Calculated properties

Compound & System & Theory & Remark & E$_{onset}$ (O K-edge, σ = 0.25 Mb) [eV] & Absorption-weighted mean photon energy ⟨E⟩ at the O K edge from 528 to 548 eV [eV] & E$_{peak}$ (O K-edge XAS, peak 1 of 3) [eV] & O K-edge XAS peak position (peak 2 of 3) [eV] & Energy of the 3rd of 3 peaks in the O K-edge XAS spectrum [eV] \\
\hline
low-density a-InGaZnO$_{4}$ (ρ = 5.24 g/cm³) & O atom (neighbours Ga at 1.81 Å (which has 4 O), Zn at 1.93 Å (4 O), In at 2.04 Å (5 O)), non-defective cell, melt-quench realization 5, spectrum broadened by 1 eV, photon energies calibrated using the experimental ZnO peak & r2SCAN with half a core hole & such values missed their lab check; a learned potential made the glass & 532.38 & 539.15 & 534.3 & 537.3 & 540.6 \\